Simulation summary

With DFT (LDA), we obtain for Sn2SSe [R-3m, no. 166] a volume of 25.0 Å³ per atom.
With MACE-MPA-0+D3(BJ) (machine-learned potential), we obtain for CuTaO3 [R-3c, no. 167] a volume of 11.2 Å³ per atom.